DFT results

At the PBEsol level, the La-Fe-Ni compound LaFeNi4 in P-6m2 (+2.25% biaxial (0001) strain at constant perpendicular cell length) shows a magnetic moment of 0.65 μB per atom.